Compound	Space group	Theory	Result
orthorhombic Cr-Pd compound CrPd₂	Fmmm	DFT (LDA)	density of states within about 0.4 eV of the Fermi level 0.909 states/eV per atom; largest spin moment on one atom 2.093 μB
rhombohedral cadmium mercury sulfide Cd₃HgS₄	R3m	DFT-PBEsol	onset of strong absorption (10 per μm) 2.241 eV; reflectance at 589 nm 23.41 %; refractive index at 589 nm 2.811; extinction coefficient at 589 nm 0.397; refractive index at 193 nm 1.989; extinction coefficient at 193 nm 1.590